Mo1 N2 W1 (No. 26)
functional: PBEsol
electronic DOS in a window of about ±0.2 eV centered on the Fermi energy: 0.412 states/eV per atom

Au2 Co1 Cu1 Sn4 (No. 10), uniaxial strain ∥ [001]: -0.75%
functional: PBEsol
electronic DOS in a window of about ±0.2 eV centered on the Fermi energy: 0.501 states/eV per atom
E_strain: 0.310 meV per atom
uniaxial stress (tension positive): -0.716 GPa